Calculated properties

amorphous In-Ga-Zn-O (In:Ga:Zn = 5:1:6), Zn atom (bonded to 4 O; 3.93 Å from the defect) at interstitial H (charge +1; as a hydroxyl; nearest metals Zn at 2.3 Å, In at 2.4 Å, In at 2.5 Å, Zn at 2.6 Å and In at 3.0 Å) by r2SCAN (remark: such values missed their lab check; a learned potential made the glass) => C_Q(⁶⁷Zn) 24.9 MHz, electric field gradient asymmetry parameter 0.71
Si0.5Ge0.5(100) 2×1 with a single H bonded to each dimer atom, etch step (*Si)GeH3 + H(g) → *Si• + GeH4(g) (H• breaking the last Ge-Si back bond, from the Ge side; once the site has reacted with 2 H2), site with one Ge atom initially bonded to three H (1.53, 1.53, 1.54 Å) and one Si (2.39 Å), 1.22 nm² surface cell by rev-vdW-DF2//r2SCAN+rVV10 (remark: not checked against measurements; one random arrangement of the alloy) => energy of reaction between the separated reactants and the separated products -1.31 eV, reaction energy from the separated reactants to the adsorbed products, before desorption -1.56 eV, reaction energy of the product desorption step 0.25 eV
N on O's site in amorphous In-Ga-Zn oxide (In:Ga:Zn = 4:1:1), at an O site originally bonded to In at 2.07 Å, In at 2.10 Å, In at 2.23 Å by HSE06 (remark: a learned potential made the glass; not checked against measurements, and a related check on crystals missed; the RPA puts such levels lower in energy; one site in one model) => (+/−) transition level below the conduction band 0.05 eV
W(110) (clean surface), surface W atom (bonded to 10 W, and to F of the adsorbate; 0.1 Å above the adsorbate-free surface's top heavy atom; one of 4 alike) beside reacted SiF4 (split into F3Si (on W) and F (on W)), adsorbate coverage of 0.88 per nm² by PBEsol ΔSCF on r2SCAN+rVV10 geometries (remark: its lab check passed, but had no case like this; other products may be lower) => W 4f7/2 core-level binding energy relative to EF (calibrated against one experimental peak) 31.38 eV, W 4f7/2 binding energy shift relative to the substrate peak -0.01 eV
amorphous HfO2 surface with an OH density of 6.7 nm⁻², trichloro(cyclopentadienyl)hafnium adsorbed on a full inhibitor layer of (dimethylamino)trimethylsilane (bound by SiMe3(NMe2) + H* → SiC3H9* + C2H7N; 2.5 per nm²), less one molecule per cell,, 1.19 nm² surface unit cell, gas-phase pressure of 10 Pa by transition-state theory on ωB97M-V//r2SCAN+rVV10 (remark: not checked against measurements; one patch of a glass that a learned potential made; with estimated vibrations) => log10 θeq of the intact molecule at 250 °C, neglecting reactions -0.9
YB2C2 [P4/mbm], r2SCAN structure by HSE06 + Boltzmann transport with a constant relaxation time (remark: the same calculation in r2SCAN missed its lab check on Hall coefficients for a constant mean free path) => ordinary low-field Hall coefficient RH for B ∥ a at 295 K (negative for electrons) -2.52 ×10⁻¹⁰ m³/C, low-field ordinary Hall coefficient RH at 295 K for B ∥ c -2.92 ×10⁻¹⁰ m³/C, directionally averaged low-field Hall coefficient R0 at T = 295 K -2.65 ×10⁻¹⁰ m³/C
P on Sn's site in free-standing monolayer 1T-SnS2 by rev-vdW-DF2 (remark: not checked against measurements) => formation energy when neutral (from black P and α-Sn) 1.84 eV
clean Si(001)-(2×1) capped with a single atomic layer of As, reaction As4(g) → As4* (adsorption of a growth species), 2.36 nm² surface cell by rev-vdW-DF2//r2SCAN+rVV10 (remark: not checked against measurements) => adsorption energy E(surface + adsorbate) − E(surface) − E(free adsorbate) -0.53 eV
Hf0.5Zr0.5O2 in the polar orthorhombic Pca2_1 structure doped with Sn at 6.25% of cation sites and containing uncompensated O vacancies at 3.12% of O sites, zero pressure, single Hf15Zr15Sn2O62 SQS realization, uniform (no nucleation or domain walls) switching via Pbcm with through-plane O displacement past the cations by HSE06 on r2SCAN+rVV10 geometries => calculated E_gap (at the transition state) 3.76 eV
α-cristobalite SiO2(101) with 4.9 single silanols per nm², surface O atom (bonded to H and Si, and to Mo of the adsorbate; level with the adsorbate-free surface's top heavy atom) beside the adsorbed product of the step O-MoCl2(OH)2* + H2O → O-MoCl(OH)3* + HCl (earlier: MoCl5 binds at O-H and loses Cl as HCl, then H2O replaces the grafted group's Cl with OH, releasing HCl (twice)), coverage 0.61 per nm² by r2SCAN on r2SCAN+rVV10 geometries (remark: the product may have lower forms) => Bader charge on O in the ground state -1.48 e, final-state partial charge on O from Bader analysis, including the charge of the core hole -0.89 e
Si2H6(ad) + Cl(ad) → SiH3SiH2(ad) + HCl(ad) on TiSi2(021) (C49 phase, Si termination, a < c < b) by r2SCAN+rVV10//rev-vdW-DF2 (remark: not checked against measurements) => surface reaction energy ΔE, each adsorbate in its own cell 0.48 eV
alpha-aluminium oxide, C atom occupying an O lattice site adjacent to H at an interstitial site, charge +1, C1 symmetry, local vibrational mode: the 2nd highest of 3, a bend or wag of H across its bond to C by PBEsol at r2SCAN's lattice => harmonic vibrational frequency 1246 1/cm
one Cu atom on free-standing monolayer 1H-WSe2 with one Se vacancy in the upper face, where it lands from above, in a periodic sheet of 80 atoms by r2SCAN+rVV10 => highest occupied molecular orbital (HOMO) energy with respect to the vacuum on the atom's side of the sheet -4.57 eV, E_LUMO vs. vacuum level on the side with the atom -4.15 eV
wz-AlN with a cation-site Sc concentration of 41.7%, (0001) film, εxx = εyy = +2%, single SQS cell (Al28Sc20N48) by r2SCAN+rVV10 (remark: not checked against measurements) => piezoelectrically stiffened longitudinal sound velocity along the c axis 8.11 km/s
Ru [P63/mmc], interstitial H at the coherent twin boundary on (10-11) by r2SCAN (remark: not checked against measurements) => E_seg at the most favorable fault site, negative for attraction to the fault -0.058 eV
Cu [Fm-3m], Pd on Cu's site at the coherent twin boundary on (111) by r2SCAN => Bader charge of Pd at the site nearest the fault plane -0.41 e, dNN(Pd), site closest to fault plane 2.568 Å, palladium Bader net charge away from the fault (bulk-like site) -0.41 e, Pd nearest-neighbour distance far from the fault plane 2.567 Å, relaxation volume far from the fault 4.1 Å³
gas-phase reaction AsMe2(NHMe) → AsMe2 + NHMe by a collision-limit estimate on ωB97M-V//PBE0-D3(BJ) (remark: not checked against measurements) => log10 of the upper-bound first-order rate constant (s⁻¹) in the high-pressure limit at 200 °C -9.6, log10 of the upper-bound first-order rate constant (s⁻¹) in the high-pressure limit at 300 °C -4.6, log10 of the upper-bound first-order rate constant (s⁻¹) in the high-pressure limit at 400 °C -1.1
wurtzite AlN with Gd on 33.3% of the cation sites, (0001) film at +2% biaxial strain, one quasi-random Al32Gd16N48 cell, single domain by r2SCAN (remark: the same calculation in r2SCAN+rVV10 missed its lab check) => effective piezoelectric coefficient d33,f of a clamped film along the film normal 9.53 pm/V
3R-MoS2 [R3m], Y on Mo's site by HSE06 (remark: a charge may not be stable; not checked against measurements) => (2−/3−) triple acceptor level above the valence band 1.15 eV, (2−/3−) triple acceptor level below the conduction band 0.18 eV
GaN [P63mc], ordered alloy with Al on 1 of 4 Ga sites, wurtzite structure, neutral Ga3AlN4 cell of symmetry P3m1, Al fills whole (0001) planes, in shear on (10-10) along [-12-10], other stresses relaxed by RPBE => shear stress based on instantaneous area at a shear strain γ of 21% 17.4 GPa, shear stress based on instantaneous area at a shear strain γ of 24.5% 18.5 GPa, shear stress based on instantaneous area at a shear strain γ of 28% 18.7 GPa, shear stress based on instantaneous area at a shear strain γ of 31.5% 18.2 GPa
the Σ13 (510)[001] symmetric tilt grain boundary in diamond-cubic C by r2SCAN (remark: not checked against measurements; a lower structure may exist; the cut leaves faces that lie above the crystal's plain ones) => work of separation into two free surfaces 8.09 J/m2
gaseous BiCl3⁺, doublet, cation of: bismuth trichloride by ωB97X-D3(BJ) => vibrational wavenumber in the harmonic approximation (mode 1 out of 6, lowest first) 97 1/cm, vibrational wavenumber in the harmonic approximation (mode 2 out of 6, lowest first) 112 1/cm, vibrational wavenumber in the harmonic approximation (mode 3 out of 6, lowest first) 212 1/cm, vibrational wavenumber in the harmonic approximation (mode 4 out of 6, lowest first) 241 1/cm, vibrational wavenumber in the harmonic approximation (mode 5 out of 6, lowest first) 352 1/cm, vibrational wavenumber in the harmonic approximation (mode 6 out of 6, lowest first) 406 1/cm
solid Cu(C7H11N2)2 (C7H11N2 has SMILES CC([NH-])=CC1=NCCC1), P-1 molecular crystal with 2 formula units in the primitive unit cell by PBE0-D4//rev-vdW-DF2 (remark: the same calculation in rev-vdW-DF2 missed its lab check on differences between like compounds) => magnitude of the static lattice energy (vibrations neglected) 130.4 kJ mol⁻¹, heat of sublimation at 298 K 124.1 kJ mol⁻¹, van der Waals (D4) contribution to the static-lattice sublimation energy 143.8 kJ mol⁻¹
clean TiN(100) surface, reaction [C5H4N]* + Mo(PhEt)2 → [C5H4N]Mo(PhEt)* + PhEt (Mo(PhEt)2 = bis(ethylbenzene)molybdenum) at a full inhibitor layer of pyridine (bound by pyridine → C5H4N* + ½ H2; 4.5 per nm²), less one molecule per cell,, 1.78 nm² surface unit cell, gas-phase pressure of 10 Pa by transition-state theory on r2SCAN+rVV10 (remark: not checked against measurements; from a constrained structure, not a true saddle; with estimated vibrations) => log10 A (s⁻¹), reaction from the adsorbed state, 250 °C 12.8, common logarithm of the forward reaction rate coefficient (per second, from the adsorbed state) at 250 °C -11.1
atomic F adsorbed on Al-terminated θ-CuAl2(001) precovered with 10.9 F per nm², 1.46 nm² cell by optB88-vdW//rev-vdW-DF2 (remark: the same calculation in rev-vdW-DF2 missed its lab check on clean surfaces; the surface itself rearranges; the layer has a lower arrangement that the search missed; the search may have missed a lower arrangement of the layer; may include a further rebuilding of the surface) => E_ads (negative if bound) -6.44 eV, change in adsorption energy relative to the clean surface (positive = weaker binding) -0.77 eV
wurtzite GaN with Zn on 16.7% of the cation sites and Sn on 16.7% of the cation sites, stress-free, one quasi-random Ga32Zn8Sn8N48 cell, single domain by PBEsol (remark: not checked against measurements; the gap is narrow, which makes responses unsure) => piezoelectric tensor component e33 0.90 C/m2, piezoelectric tensor component e31 -0.48 C/m2, piezoelectric tensor component e15 -0.32 C/m2, effective e31 of a clamped film -0.74 C/m2
the gas-phase dissociative electron attachment e⁻ + YCl2I → YClI⁻ + Cl by B2GP-PLYP-D3(BJ)//ωB97X-D3(BJ) (remark: not checked against measurements) => minimum energy thermochemically required for the reaction at 0 K 3.59 eV
a Si vacancy near the interface of SiO2 on 4H-SiC(11-20), 2.2 Å into the 4H-SiC from interface 2, at a site bonded to 4 C by HSE06 (remark: one site in one model; the defect moves or rebonds away from this site; includes a wider rearrangement of the stack; this method missed its lab check) => vertical charge transition level (charge +2 to +1) above the valence-band maximum of 4H-SiC 1.63 eV, E_rel (q: +2 → +1, after the vertical transition) 0.43 eV, vertical charge transition level (charge +1 to +2) above the valence-band maximum of 4H-SiC 0.75 eV, E_rel (q: +1 → +2, after the vertical transition) 0.45 eV, offset ΔQ of the potential energy minima in the configuration coordinate diagram, +2/+1 0.8 amu^½ Å
formation of [Cr(H3SiO4)(H2O)5]²⁺ from [Cr(H2O)6]³⁺ and H3SiO4⁻ in aqueous solution with release of H2O, ligand, in any protonation state: silicate by PBE0-D3(BJ)/SMD//B3LYP-D4 with 12 explicit outer waters (remark: the same calculation in ωB97M-V/SMD missed its lab check; the method's mean absolute error on like measurements is 2.2 log units) => log10 of the stability constant at 25 °C 5.2
the gas-phase ion-pair formation e⁻ + WF2(NH2) → WF(NH2)⁺ + F⁻ + e⁻ by PBE0-D3(BJ)//ωB97X-D3(BJ) (remark: not checked against measurements; a ground state's spin is unsure) => minimum energy thermochemically required for the reaction at 0 K 9.78 eV
tetragonal (P42/nmc) ZrO2 with Ge on 6.25% of the cation sites, with the dopants filling adjacent cation planes in turn, normal to the polar phase's b axis, stress-free, Zr30Ge2O64 cell by HSE06 (remark: not checked against measurements) => calculated E_gap (counting any defect levels) 5.83 eV
dissociation of adsorbed NH into adsorbed H and N on Mo(111) by harmonic transition-state theory on r2SCAN+rVV10//rev-vdW-DF2 (remark: the same calculation in rev-vdW-DF2 missed its lab check on barriers) => 200 °C forward rate constant, log10(k/s⁻¹) 6.4, 300 °C forward rate constant, log10(k/s⁻¹) 7.6, 400 °C forward rate constant, log10(k/s⁻¹) 8.5, base-10 logarithm of the per-site reverse rate constant in s⁻¹ at 300 °C and unit coverages 2.8